When CuScTi2S6 in Cm (no spin) is calculated with DFT-r2SCAN, the energy of formation is -1.48 eV/atom.

When monoclinic CuP₂O₆ in C2/c is calculated with r²SCAN+U+rVV10, the largest atomic moment is 0.79 μB, the magnetisation is 0.00 T and the lead of parallel spins over the best other order is -7 meV per magnetic atom.

We ran DFT-r2SCAN on ScV2O4 in I41/amd and found that its net moment is 0.00 μB/atom.

When the (10-14) surface of Ni4ZnGa6Ge2 in R-3m (no spin) is calculated with DFT-r2SCAN, the work function is 4.40 eV.